Calculated properties

- rutile-type IrO$_{2}$, substitutional Cd on the Ir site, sublattice concentration 1/8: r2SCAN lattice constant a 4.529 Å, lattice constant c 3.196 Å, mean distance from the doped site to its 6 nearest neighbours 2.142 Å, change in volume per atom 2.971 %
- cubic perovskite SrFeO3 [Pm-3m], Ni substituting for Fe, 1 in 8: r2SCAN lattice constant a 3.819 Å, mean distance from the doped site to its 6 nearest neighbours 1.984 Å, change in volume per atom -0.645 %